Within DFT (r2SCAN), GaCr3HfSe8 (R3m) is found to have a Ga root mean square displacement (1D RMSD) at 0 K of 0.042 Å, a Cr root mean square displacement (1D RMSD) at 0 K of 0.043 Å, a Hf root mean square displacement (1D RMSD) at 0 K of 0.034 Å and a Se root mean square displacement (1D RMSD) at 0 K of 0.041 Å. Y7ScO12 (C2/c, #15) was studied in DFT (r2SCAN), where its Y root mean square displacement (1D RMSD) at 0 K equals 0.034 Å, its Sc root mean square displacement (1D RMSD) at 0 K equals 0.041 Å and its O root mean square displacement (1D RMSD) at 0 K equals 0.054 Å.